{"compound": "the reaction CCCCC* → CCCC* + C* on Al/Ni-terminated NiAl(110)", "method": "rev-vdW-DF2", "remark": "this method missed its lab check", "transition-state energy relative to the adsorbed reactant [eV]": 1.59}
{"compound": "reaction RuO(dmbd)* → Ru(dmbd)* + O* on Ru(10-11)", "system": "dmbd: 2,3-dimethylbutadiene", "method": "RPBE//rev-vdW-DF2", "remark": "the barrier may be far too high, as the path may not begin at the reactant's lowest pose; the top lies below the separated reactants or products", "transition-state energy relative to the adsorbed reactant [eV]": -0.12}